Computed values

According to DFT-r2SCAN, bcc W(110) with one adsorbed Ru atom per cell (114 Å² surface cell) has a d_W-Ru (mean, added atom–substrate bonds) of 2.61 Å.